Computed values

DFT-HSE06 gives the Ti interstitial in α-tin monoxide in P4/nmm, No. 129 a nearest-neighbour Ti–O distance, charge state +2 of 1.90 Å and a nearest-neighbour Ti–O distance, charge state +1 of 1.90 Å. DFT-HSE06 gives the Ti interstitial in rhombohedral lanthanum aluminate in R-3c, No. 167 a nearest-neighbour Ti–O distance, charge state +2 of 1.91 Å, a nearest-neighbour Ti–O distance, charge state +1 of 2.01 Å and a nearest-neighbour Ti–O distance, charge state 0 of 2.03 Å.